Simulation summary

Calculations on the etch step (*O)SiF3 + FNO(g) → *ONO + SiF4(g) (FNO breaking the last Si-O back bond; once the site has reacted with 2 HF) on α-cristobalite SiO2(101) with 4.9 single silanols per nm² (1.63 nm² cell) with HSE06-D3(BJ)//r²SCAN+rVV10 yield a calculated thin-slab energy gap before the reaction step, taking surface states into account of 7.73 eV, an energy of the highest occupied state of the initial slab, referenced to vacuum of -9.20 eV, a lowest unoccupied level of the slab relative to the vacuum level before reaction of -1.47 eV, a calculated E_LUMO − E_HOMO of the reacted thin slab (surface states counted, any gas product removed) of 5.05 eV, a highest occupied orbital energy ε_HOMO of the slab relative to E_vac (post-step, any volatile product removed) of -8.84 eV and a lowest unoccupied energy level of the slab relative to vacuum after the reaction step and removal of any gaseous product of -3.79 eV.